Compound	Space group	Case	Functional	Work function [eV]
B19 WIr(100) surface	-	-	r²SCAN	4.99
InGe2As	I-42d	(100) surface	r²SCAN	4.36